Computed values

When ZrTiCo2Si2 in Imma is calculated with r2SCAN, the mean nearest-neighbour (NN) distance of titanium for a coordination number of 9 is 2.710 Å.